clean molybdenum (110) surface, reaction [C6H17N2Si]* + MoCp2H2 → H* + [C6H17N2Si]MoH(C5H5)2* (MoCp2H2 = bis(cyclopentadienyl)dihydridomolybdenum) at a full inhibitor layer of bis(dimethylamino)dimethylsilane (bound by SiMe2(NMe2)2 → SiC6H17N2* + ½ H2; 2.0 per nm²), 1.54 nm² cell
functional: r2SCAN+rVV10
remark: not checked against measurements; a structure isn't fully relaxed; from a constrained structure, not a true saddle; other bonds change too
E_TS relative to the separated reactants: 2.43 eV
activation barrier relative to the adsorbed state: 3.15 eV

clean ruthenium (0001) surface, reaction Ru(EtCp)(NC4H4) → Ru(EtCp)* + NC4H4* (Ru(EtCp)(NC4H4) = (ethylcyclopentadienyl)(pyrrolyl)ruthenium) at a full inhibitor layer of acetylacetone (enol) (bound by Hacac → C5H7O2* + ½ H2; 2.5 per nm²), 1.57 nm² cell
functional: rev-vdW-DF2//r2SCAN+rVV10
remark: not checked against measurements; an unconfirmed saddle; the inhibitors move aside, over an unknown barrier; the top may be a constrained point on the way into the layer
E_TS relative to the separated reactants: 1.08 eV
activation barrier relative to the adsorbed state: 1.91 eV
change in transition-state energy on inhibition, inhibited minus uninhibited, most favourable site on each surface: 4.25 eV

clean tungsten (110) surface, reaction Hf(OtBu)4 → C16H35HfO4* + H* (by C-H scission; Hf(OtBu)4 = tetrakis(tert-butoxo)hafnium) at a full inhibitor layer of butanal (bound by butanal → C4H7O* + ½ H2; 4.0 per nm²), 1.48 nm² cell
functional: optB88-vdW//r2SCAN+rVV10
remark: not checked against measurements
E_TS relative to the separated reactants: 1.74 eV
activation barrier relative to the adsorbed state: 2.78 eV
change in transition-state energy on inhibition, inhibited minus uninhibited, most favourable site on each surface: 4.09 eV
reaction energy with the products still adsorbed, referenced to the separated reactants: 0.99 eV

hydrogenated amorphous SiCN with 39 atomic percent hydrogen (simulated as Si36N22C28H54), reaction Si-CH3 + CH3OH → Si-OCH3 + CH4 of one molecule with one Si-CH3 bond, at one 1.86 Å bond picked for a low product, with the attacked Si bonded to 1 H, 2 N and 1 C, and the leaving C to 3 H and 1 Si at angles of 105°, 107° and 120° to the bond
functional: rev-vdW-DF2 on r2SCAN+rVV10 geometries
remark: barely checked against measurements; the glass is a bond-switching model; probably about 0.2 eV too low, to judge by coupled cluster on molecules
energy of the transition state with respect to the separated reactants (free molecule and glass): 2.10 eV
energy barrier relative to the most stable pre-reaction complex at the bond: 2.42 eV

amorphous SiO2 with 4.1 OH per nm², reaction O-H* + MoOCl4 → O-MoOCl3* + HCl at a full inhibitor layer of trimethoxy(propyl)silane (bound by Si(nPr)(OMe)3 + H* → SiC5H13O2* + CH4O; 2.8 per nm²), less one molecule per cell,, 1.45 nm² cell
functional: optB88-vdW//r2SCAN+rVV10
remark: not checked against measurements; one patch of a glass that a learned potential made; the slab has a lower form
E_TS relative to the separated reactants: -0.37 eV
activation barrier relative to the adsorbed state: 0.86 eV
change in transition-state energy on inhibition, inhibited minus uninhibited, most favourable site on each surface: 0.05 eV
reaction energy with the products still adsorbed, referenced to the separated reactants: -0.71 eV
ΔE_rxn (separated reactants → separated products): 0.02 eV

OH-terminated amorphous HfO2 (6.7 OH nm⁻²), reaction O-[C6H11]* + Ru(EtCp)2 → O-Ru(EtCp)* + [C6H11]EtCp (Ru(EtCp)2 = bis(ethylcyclopentadienyl)ruthenium) at a full inhibitor layer of 3-hexyne (bound by hexyne + H* → C6H11*; 2.5 per nm²), 1.19 nm² cell
functional: rev-vdW-DF2//r2SCAN+rVV10
remark: not checked against measurements; an unconfirmed saddle; one patch of a glass that a learned potential made
E_TS relative to the separated reactants: 3.01 eV
activation barrier relative to the adsorbed state: 3.68 eV

amorphous Al2O3 with 7.2 OH per nm², reaction [C4H10O3P]* + Mo(PhEt)2 → [C4H10O3P]Mo(PhEt)* + PhEt (Mo(PhEt)2 = bis(ethylbenzene)molybdenum) at a full inhibitor layer of butylphosphonic acid (bound by BuPO3H2 + OH* → PC4H10O3* + H2O; 5.4 per nm²), less one molecule per cell,, 1.11 nm² cell
functional: r2SCAN+rVV10
remark: not checked against measurements; from a constrained structure, not a true saddle; one patch of a glass that a learned potential made; the products lie above the transition state; the reference layer relaxed to a lower form; the slab has a lower form
E_TS relative to the separated reactants: 1.65 eV

TiN(100) (clean surface), reaction Ru(tmm)(CO)3 → Ru(tmm)(CO)2* + CO* (Ru(tmm)(CO)3 = tricarbonyl(trimethylenemethane)ruthenium) at a full inhibitor layer of ethanol (bound by EtOH → C2H5O* + ½ H2; 6.7 per nm²), less one molecule per cell,, 1.78 nm² cell
functional: r2SCAN+rVV10
remark: not checked against measurements
E_TS relative to the separated reactants: 0.97 eV
activation barrier relative to the adsorbed state: 1.57 eV
change in transition-state energy on inhibition, inhibited minus uninhibited, most favourable site on each surface: 1.74 eV
reaction energy with the products still adsorbed, referenced to the separated reactants: 0.80 eV

non-crystalline Si3N4 with 4.3 surface NH2 and 4.3 surface NH per square nanometer, reaction [CO2]H* + RuO4 → [CO2]ORuO2(OH)* at a full inhibitor layer of HCOOH (bound by HCOOH + NH2* → CHO2* + NH3; 4.3 per nm²), 1.16 nm² cell
functional: optB88-vdW//r2SCAN+rVV10
remark: not checked against measurements; its edge-sharing tetrahedra may be unusually reactive; one patch of a glass that a learned potential made; the slab has a lower form
E_TS relative to the separated reactants: 0.21 eV
activation barrier relative to the adsorbed state: 0.81 eV
reaction energy with the products still adsorbed, referenced to the separated reactants: -1.92 eV

low-k organosilicate glass (SiCOH) with a 2:3 CH3:Si ratio (Si27C18O45H54 supercell), reaction Si-O + HCl → Si-Cl + H-O of one molecule with one Si-O bond, at one 1.64 Å bond picked for a low product, with the attacked Si bonded to 3 O and 1 C, and the leaving O to 2 Si at an angle of 140° to the bond
functional: r2SCAN+rVV10
remark: barely checked against measurements; the glass is a bond-switching model; probably about 0.2 eV too low, to judge by coupled cluster on molecules
energy of the transition state with respect to the separated reactants (free molecule and glass): 0.98 eV
energy barrier relative to the most stable pre-reaction complex at the bond: 1.22 eV

OH-terminated amorphous Ta2O5 (4.7 OH nm⁻²), reaction O-H* + MoO2Cl2 → O-MoOCl2(OH)* at a full inhibitor layer of butylphosphonic acid (bound by BuPO3H2 + OH* → PC4H10O3* + H2O; 4.7 per nm²), less one molecule per cell,, 1.27 nm² cell
functional: HSE06-D3(BJ)//r2SCAN+rVV10
remark: not checked against measurements; a surface atom is drawn up, over an unknown barrier; an unconfirmed saddle; one patch of a glass that a learned potential made; the reference layer relaxed to a lower form; the slab has a lower form
E_TS relative to the separated reactants: 0.91 eV
activation barrier relative to the adsorbed state: 2.21 eV
change in transition-state energy on inhibition, inhibited minus uninhibited, most favourable site on each surface: 2.66 eV

amorphous SiO2 (OH/Si = 1/6, modeled as Si36O75H6), reaction Si-OH + H2 → Si-H + H2O of one molecule with one Si-OH bond, at one 1.6 Å bond picked for a low product, with the attacked Si bonded to 4 O, and the leaving O to 1 H and 1 Si at an angle of 118° to the bond
functional: r2SCAN+rVV10
remark: barely checked against measurements; the glass is a bond-switching model; probably about 0.2 eV too low, to judge by coupled cluster on molecules; the highest of 2 saddles
energy of the transition state with respect to the separated reactants (free molecule and glass): 2.37 eV
energy barrier relative to the most stable pre-reaction complex at the bond: 2.49 eV